DFT results

formula; symmetry; method; result
tetragonal ZrIn3; No. 139; r2SCAN; ΔE_f -0.33 eV/atom
CaRh2O4; Pnma; HSE06; calculated band gap E_g 2.75 eV